Simulation summary

At the DFT-r2SCAN level, Ca2Pd3GaSi4 (space group #115) shows an unscreened plasma energy of the conduction electrons of 5.15 eV, a smallest eigenvalue of the unscreened plasma frequency tensor of 3.92 eV, a lowest plasmon energy ħω_pl of 15.47 eV, a LSPR quality factor −ε′/ε″ (λ = 633 nm) of 0.53, an α_s (opaque sample) of 38 % and a luminous transmittance of a 10 nm thick film of 39 %. At the DFT-r2SCAN level, NiAu2Te2 (space group #72) shows a DOS at E_F with SOC of 0.61 per eV per atom. According to r2SCAN+U+rVV10, GaVBr4 (space group #12) has a minimum gallium–bromine bond distance d_min of 2.55 Å and a minimum vanadium–bromine bond distance d_min of 2.62 Å. According to DFT-r2SCAN, SrRhZn3 (space group #12) has a minimum rhodium–zinc bond distance d_min of 2.44 Å, a shortest Zn–Zn bond length of 2.52 Å and a minimum strontium–zinc bond distance d_min of 3.06 Å.